DFT results

Si46N32C26H28 model of a-SiCN:H at 21 at% H, one He atom, at the bottleneck in one glass model, encircled by 9 Si, 4 C and 5 N atoms, centred 1.49 Å from the closest atom of the undistorted host, tightest contact 1.72 Å from guest He to host H by PBE0-D3(BJ) on r2SCAN+rVV10 geometries (remark: not checked against measurements; the glass is a bond-switching model) => barrier to permeation (highest point of the easiest path through the glass, relative to the free gas) 0.56 eV, barrier to diffusion (highest point of the easiest path through the glass, relative to the lowest site) 0.58 eV
pristine (111) facet of Cu, ordered monolayer of the amine C8H19N (R-NH2 → RNH2*, R = octyl), 3.64 molecules/nm², 1 per cell by rev-vdW-DF2 (remark: this kind of calculation missed its lab check; such tilts were far too large) => tilt of the tails from the surface normal 54 degrees
amorphous In-Ga-Zn oxide (In:Ga:Zn = 1:1:2), O atom (bonded to 1 In and 2 Zn; 1.70 Å from the defect) at interstitial H (charge +1; as a hydroxyl; nearest metals Zn at 2.2 Å, Zn at 2.5 Å, In at 2.6 Å, In at 2.8 Å and In at 2.8 Å) by r2SCAN (remark: such values missed their lab check; a learned potential made the glass) => quadrupole coupling C_Q of ¹⁷O 3.42 MHz, field-gradient asymmetry η 0.24
the reaction CH3NC(CH3)NCH2* → CH3NC(CH3)NCH* + H* on Co(0001) by r2SCAN+rVV10//rev-vdW-DF2 (remark: not checked against measurements) => reaction energy (each species adsorbed separately) -0.26 eV
a-Ga-Zn-O (cation ratio Ga:Zn = 1:1), Zn atom (bonded to 4 O; 2.96 Å from the defect) at an O vacancy holding one H (charge +1; as H on metal; the missing O was bonded to 2 Ga and 2 Zn; nearest metals Zn at 1.8 Å, Zn at 2.0 Å, Ga at 2.5 Å, Zn at 3.0 Å and Ga at 3.0 Å) by r2SCAN (remark: not checked against measurements; a learned potential made the glass; without the cell's charged background, about 0.2 eV higher per unit of positive charge; with the core hole its sign may differ) => initial-state Zn 1s binding-energy shift (relative to its element's mean in the defect-free film) -0.02 eV, initial-state Zn 1s binding-energy shift (relative to the same atom without the defect) 0.01 eV
layered hexagonal phase of ZnO with a magnesium cation fraction of 33.3%, constrained to stay flat, stress-free, Zn32Mg16O48 SQS supercell, one configuration by LDA (remark: not checked against measurements) => lattice constant a 3.406 Å, lattice constant c 4.298 Å
wurtzite ZnO (space group P63mc), Si on Zn's site, charge +2, no free-carrier scattering, 1e20 defects/cm³ by PBEsol (partly with r2SCAN force constants) + T-matrix and Boltzmann transport (remark: the same calculation in r2SCAN missed its lab check on dopants that give free carriers; the defect's scattering is probably a little low; the longest shear waves are probably too slow) => mean phonon-defect scattering rate from the force-constant change alone (0.5 THz) 0.019 ns⁻¹, mean phonon-defect scattering rate from the force-constant change alone (1 THz) 0.33 ns⁻¹
SiHI* → SiH* + I* on the Si-terminated TaSi2(10-12) surface by r2SCAN+rVV10//rev-vdW-DF2 (remark: the same calculation in rev-vdW-DF2 missed its lab check) => activation barrier from the adsorbed reactant 0.49 eV
one Sr atom on free-standing graphene with a divacancy whose 4 rim atoms are replaced by O, at the transition state for passing through by r2SCAN+rVV10 (remark: the spin state depends on the k-mesh; the highest hop lies on one face, not in the crossing) => Hirshfeld moment of Sr 0.06 μB, net spin moment 1 μB
diamond cubic Si (space group Fd-3m), interstitial Os, charge 0, spin 1, about Td symmetry, nucleus: Si with 4 Si at 2.36 Å, 6.08 Å from the atom with the most spin, mean of 24 alike by PBEsol on HSE06 geometries (remark: the isotropic part lacks core polarization) => isotropic ²⁹Si hyperfine coupling a -3.09 MHz, axial ²⁹Si hyperfine coupling b (A∥ = a + 2b) -0.43 MHz
the reaction PO* → O* + P* on Al/Rh-terminated RhAl(110) by RPBE//rev-vdW-DF2 => activation barrier from the adsorbed reactant 0.71 eV
amorphous Al2O3/amorphous In3GaZn2O8 heterostructure, O atom (bonded to 2 Al at 1.79 to 1.80 Å, 1 Zn at 2.02 Å and 1 In at 2.41 Å; 3.2 Å from the defect's centre; 0.7 Å into the amorphous In3GaZn2O8 from the interface) at an O vacancy with added NH (charge +3; spin moment 1 μB; 1.0 Å into the amorphous In3GaZn2O8 from the interface) in a stack by PBEsol ΔSCF on HSE06 geometries (remark: atoms' shifts narrowly missed their lab check; one small model of the interface; includes a wider rearrangement of the stack; atoms move off their sites) => initial-state part of the O 1s shift (relative to the same atom without the defect) 1.84 eV, final-state (screening) part of the O 1s shift (relative to the same atom without the defect) -0.30 eV
clean bixbyite-type In2O3(111), etch step CF4(g) → CF3 (on 1 O) + F (on 2 In) (CF4 breaking its C-F bond), 1.78 nm² surface cell by transition-state theory on rev-vdW-DF2//r2SCAN+rVV10 (remark: not checked against measurements) => log10 of the rate of crossing the barrier in s⁻¹ (from the gas at 1 Torr, per free site, 25 °C) -26.4, log10 of the rate of crossing the barrier in s⁻¹ (from the gas at 1 Torr, per free site, 250 °C) -14.1, log10 of the rate of crossing the barrier in s⁻¹ (from the gas at 1 Torr, per free site, 600 °C) -7.3, log10 of the rate constant of crossing the barrier in s⁻¹ (from the adsorbed state, 25 °C) -19.7, log10 of the rate constant of crossing the barrier in s⁻¹ (from the adsorbed state, 250 °C) -6.1
gas-phase ion-pair formation e⁻ + SiH3CH2SiH2Me → CH3SiH2CH2SiH2⁺ (rearranged) + H⁻ + e⁻, parent molecule: 1,3-disilabutane by r2SCAN-D4//ωB97X-D3(BJ) (remark: not checked against measurements) => thermochemical threshold energy at 0 K 9.36 eV
C substitutional at the Se site of freestanding single-layer 2H-WSe2 by r2SCAN+rVV10 (remark: such values missed their lab check) => transition level above valence band (0/-1) 1.10 eV, transition level below conduction band (0/-1) 0.60 eV, transition level relative to the vacuum level (0/-1) -4.25 eV, transition level above valence band (-1/-2) 2.18 eV, transition level below conduction band (-1/-2) -0.48 eV, transition level relative to the vacuum level (-1/-2) -3.16 eV
PSG with a 1:8 P:Si atomic ratio (modeled as Si32P4O74), reaction P-O + HF → P-F + H-O of one molecule with one P-O bond, at one 1.58 Å bond picked for a low transition state, with the attacked P bonded to 4 O, and the leaving O to 1 P and 1 Si at an angle of 137° to the bond, in the product by r2SCAN+rVV10 (remark: the glass is a bond-switching model) => distance from the attacked P to the leaving O 3.05 Å, distance from the attacked P to the molecule's F 1.55 Å, distance from the molecule's F to the transferred H 3.90 Å, distance from the leaving O to the transferred H 0.98 Å